Simulation summary

According to ωB97M-V//r2SCAN+rVV10, the reaction Ru(tmm)(CO)3 → Ru(tmm)(CO)2* + CO (Ru(tmm)(CO)3 = tricarbonyl(trimethylenemethane)ruthenium) on hydroxylated hexagonal La2O3(0001), with 10.0 OH per nm² (1.20 nm² cell) (remark: r2SCAN+rVV10 missed its lab check on barriers; a lower path may exist; other bonds change too; the slab has a lower form; the surface has many forms, and lower ones may exist) has a ΔE‡ relative to the separated reactants of 0.80 eV.

According to HSE06-D3(BJ)//r2SCAN+rVV10, the reaction O-H* + Ru(EtCp)2 → O-Ru(EtCp)* + EtCpH (Ru(EtCp)2 = bis(ethylcyclopentadienyl)ruthenium) at a full inhibitor layer of phenylphosphonic acid (bound by PhPO3H2 + OH* → PC6H6O3* + H2O; 3.4 per nm²), less one molecule per cell, on non-crystalline SiO2 with 4.1 surface OH groups per square nanometer (1.45 nm² surface unit cell) (remark: not checked against measurements; from a constrained structure, not a true saddle; one patch of a glass that a learned potential made; the slab has a lower form) has a ΔE‡ relative to the separated reactants of 1.72 eV and a ΔE‡ (from the adsorbed state) of 2.65 eV.

At the optB88-vdW//r2SCAN+rVV10 level, the reaction Al(iBu)3 → Al(iBu)2* + iBu* (Al(iBu)3 = triisobutylaluminium) at a full inhibitor layer of butanethiol (bound by BuSH → C4H9S* + ½ H2; 5.9 per nm²) on bare Mo(110) (1.54 nm² cell) (remark: not checked against measurements; a surface atom is drawn up, over an unknown barrier; from a constrained structure, not a true saddle; its electronic state is in doubt; the inhibitors move aside, over an unknown barrier) shows a ΔE‡ relative to the separated reactants of 7.55 eV, a ΔE‡ (from the adsorbed state) of 8.50 eV and a transition-state energy difference between the inhibited and uninhibited surfaces (inhibited − uninhibited, each at its best site) of 10.09 eV.

According to ωB97M-V//r2SCAN+rVV10, the reaction [C8H17O3P]H* + Ru(EtCp)2 → [C8H17O3P]Ru(EtCp)* + EtCpH (Ru(EtCp)2 = bis(ethylcyclopentadienyl)ruthenium) at a full inhibitor layer of octylphosphonic acid (bound by OctPO3H2 + NH2* → PC8H18O3* + NH3; 4.3 per nm²) on amorphous Si3N4 with 4.3×10¹⁴ cm⁻² NH2 and 4.3×10¹⁴ cm⁻² NH (1.16 nm² surface unit cell) (remark: not checked against measurements; from a constrained structure, not a true saddle; its edge-sharing tetrahedra may be unusually reactive; one patch of a glass that a learned potential made; the slab has a lower form) has a ΔE‡ relative to the separated reactants of 6.95 eV and a ΔE‡ (from the adsorbed state) of 7.68 eV.

According to r2SCAN+rVV10, the reaction Ru(chd)(CO)3 → C9H7O3Ru* + H* (by C-H scission, on the surface's metal atoms; Ru(chd)(CO)3 = tricarbonyl(1,3-cyclohexadiene)ruthenium) at a full inhibitor layer of ethanol (bound by EtOH → C2H5O* + ½ H2; 6.7 per nm²) on bare TiN(100) surface (1.78 nm² surface unit cell) (remark: not checked against measurements; from a constrained structure, not a true saddle) has a ΔE‡ relative to the separated reactants of 2.95 eV and a transition-state energy difference between the inhibited and uninhibited surfaces (inhibited − uninhibited, each at its best site) of 3.29 eV.

At the rev-vdW-DF2//r2SCAN+rVV10 level, the reaction [C4H10O3Si]H* + RuO4 → [C4H10O3Si]ORuO2(OH)* at a full inhibitor layer of butyltrihydroxysilane (bound by Si(nBu)(OH)3 → SiC4H11O3* + ½ H2; 5.4 per nm²) on clean copper (111) surface (1.48 nm² surface unit cell) (remark: not checked against measurements; the reference layer relaxed to a lower form) shows a ΔE‡ relative to the separated reactants of 0.91 eV, a ΔE‡ (from the adsorbed state) of 1.28 eV and a ΔE_rxn (separated reactants → adsorbed products) of -0.60 eV.

At the rev-vdW-DF2//r2SCAN+rVV10 level, the reaction MoF6 → MoF5* + F* at a full inhibitor layer of butanal (bound by butanal → C4H7O* + ½ H2; 4.0 per nm²) on clean tungsten (110) surface (1.48 nm² surface unit cell) (remark: not checked against measurements; from a constrained structure, not a true saddle; the top may be a constrained point on the way into the layer) shows a ΔE‡ relative to the separated reactants of -0.24 eV and a transition-state energy difference between the inhibited and uninhibited surfaces (inhibited − uninhibited, each at its best site) of 2.37 eV.

At the HSE06-D3(BJ)//r2SCAN+rVV10 level, the reaction Si(nPr)(OMe)3 → Si(nPr)(OMe)2* + OMe* (Si(nPr)(OMe)3 = trimethoxy(propyl)silane) on wz-CoO(0001) with 5.7 bridging OH nm⁻², as a model of the native oxide on cobalt (1.40 nm² surface unit cell) (remark: r2SCAN+rVV10 missed its lab check on barriers; a higher saddle may lie on the way; a lower path may exist) shows a ΔE‡ relative to the separated reactants of -0.67 eV.

At the rev-vdW-DF2//r2SCAN+rVV10 level, the reaction [C3H3N2]H* + HfCl4 → [C3H3N2]HfCl3* + HCl at a full inhibitor layer of imidazole (bound by imidazole + OH* → C3H3N2* + H2O; 3.3 per nm²) on non-crystalline HfO2 with 6.7 surface OH groups per square nanometer (1.19 nm² surface unit cell) (remark: not checked against measurements; an unconfirmed saddle; one patch of a glass that a learned potential made) shows a ΔE‡ relative to the separated reactants of 0.09 eV and a ΔE‡ (from the adsorbed state) of 2.00 eV.

According to rev-vdW-DF2//r2SCAN+rVV10, the reaction [C8H17S]* + HfCp(NMe2)3 → NMe2* + [C8H17S]Hf(C5H5)(NMe2)2 (HfCp(NMe2)3 = (cyclopentadienyl)tris(dimethylamido)hafnium) at a full inhibitor layer of 1-octanethiol (bound by OctSH → C8H17S* + ½ H2; 5.7 per nm²) on bare Ru(0001) (1.57 nm² cell) (remark: not checked against measurements; from a constrained structure, not a true saddle) has a ΔE‡ relative to the separated reactants of 9.98 eV and a ΔE‡ (from the adsorbed state) of 10.42 eV.

According to r2SCAN+rVV10, the reaction HfCl4 → HfCl3* + Cl* at a full inhibitor layer of aniline (bound by aniline → C6H6N* + H*; 2.7 per nm²), less one molecule per cell, on bare amorphous Al2O3 (1.11 nm² cell) (remark: not checked against measurements; one patch of a glass that a learned potential made) has a ΔE‡ relative to the separated reactants of -0.83 eV, a ΔE‡ (from the adsorbed state) of 0.98 eV, a transition-state energy difference between the inhibited and uninhibited surfaces (inhibited − uninhibited, each at its best site) of 1.79 eV and a ΔE_rxn (separated reactants → adsorbed products) of -1.79 eV.

At the rev-vdW-DF2//r2SCAN+rVV10 level, the reaction [C4H9S]* + HfCl4 → Cl* + [C4H9S]HfCl3 at a full inhibitor layer of butanethiol (bound by BuSH → C4H9S* + ½ H2; 6.5 per nm²), less one molecule per cell, on bare NiAl(110) (0.92 nm² cell) (remark: not checked against measurements; a structure isn't fully relaxed; the reference layer relaxed to a lower form; the top may be a constrained point on the way into the layer) shows a ΔE‡ relative to the separated reactants of 3.22 eV.

At the r2SCAN+rVV10 level, the reaction Ru(EtCp)2 → Ru(EtCp)* + EtCp* (Ru(EtCp)2 = bis(ethylcyclopentadienyl)ruthenium) at a full inhibitor layer of (dimethylamino)trimethylsilane (bound by SiMe3(NMe2) → SiC5H14N* + ½ H2; 1.9 per nm²) on bare Ir(111) (1.59 nm² cell) (remark: not checked against measurements; a higher saddle may lie on the way; the inhibitors move aside, over an unknown barrier; the top may be a constrained point on the way into the layer) shows a ΔE‡ relative to the separated reactants of 1.69 eV and a transition-state energy difference between the inhibited and uninhibited surfaces (inhibited − uninhibited, each at its best site) of 4.10 eV.

At the rev-vdW-DF2//r2SCAN+rVV10 level, the reaction O-H* + Ru(EtCp)2 → O-Ru(EtCp)* + EtCpH (Ru(EtCp)2 = bis(ethylcyclopentadienyl)ruthenium) at a full inhibitor layer of butanethiol (bound by BuSH + OH* → C4H9S* + H2O; 3.8 per nm²), less one molecule per cell, on disordered RuO2 layer on Ru(0001), with 3.8 OH per nm² (a model of ruthenium's native oxide) (1.57 nm² cell) (remark: not checked against measurements; a spectator ligand has slipped on or left its metal; an unconfirmed saddle; its electronic state is in doubt; one patch of a glass that a learned potential made; the reference layer relaxed to a lower form) shows a ΔE‡ relative to the separated reactants of 2.86 eV, a ΔE‡ (from the adsorbed state) of 3.68 eV and a transition-state energy difference between the inhibited and uninhibited surfaces (inhibited − uninhibited, each at its best site) of 2.40 eV.

At the r2SCAN+rVV10 level, the reaction MoCl5 → MoCl4* + Cl* at a full inhibitor layer of butylphosphonic acid (bound by BuPO3H2 → PC4H10O3* + ½ H2; 5.4 per nm²) on clean cobalt (0001) surface (1.47 nm² surface unit cell) (remark: not checked against measurements; a surface atom is drawn up, over an unknown barrier; from a constrained structure, not a true saddle; the true top may be higher) shows a ΔE‡ relative to the separated reactants of 2.09 eV.

According to ωB97M-V//r2SCAN+rVV10, the reaction [C2H5O]* + MoO2Cl2 → Cl* + [C2H5O]MoO2Cl at a full inhibitor layer of ethanol (bound by EtOH + OH* → C2H5O* + H2O; 3.4 per nm²) on OH-terminated a-MoO3 (4.1 OH/nm²) as a model for molybdenum native oxide (1.46 nm² surface unit cell) (remark: not checked against measurements; a structure isn't fully relaxed; from a constrained structure, not a true saddle; one patch of a glass that a learned potential made) has a ΔE‡ relative to the separated reactants of -0.38 eV and a ΔE‡ (from the adsorbed state) of 0.36 eV.

At the HSE06-D3(BJ)//r2SCAN+rVV10 level, the reaction O-[C3H9Si]* + Hf(NMe2)4 → O-Hf(NMe2)3* + [C3H9Si]NMe2 (Hf(NMe2)4 = tetrakis(dimethylamido)hafnium) at a full inhibitor layer of (dimethylamino)trimethylsilane (bound by SiMe3(NMe2) + H* → SiC3H9* + C2H7N; 2.8 per nm²), less one molecule per cell, on (0001) facet of wurtzite-type ZnO bearing 5.6 bridging hydroxyl (OH) groups per square nanometer (1.44 nm² surface unit cell) (remark: not checked against measurements; an unconfirmed saddle; the polar slab has an unscreened field) shows a ΔE‡ relative to the separated reactants of -0.30 eV and a ΔE‡ (from the adsorbed state) of 1.55 eV.

According to r2SCAN+rVV10, the reaction [C4H9S]* + HfCl4 → Cl* + [C4H9S]HfCl3 at a full inhibitor layer of butanethiol (bound by BuSH → C4H9S* + ½ H2; 7.0 per nm²), less one molecule per cell, on bare Rh(111) (0.99 nm² cell) (remark: not checked against measurements; a higher saddle may lie on the way; from a constrained structure, not a true saddle; r2SCAN+rVV10's magnetism here may be an artefact; the reference layer relaxed to a lower form) has a ΔE‡ relative to the separated reactants of 2.24 eV and a ΔE‡ (from the adsorbed state) of 2.62 eV.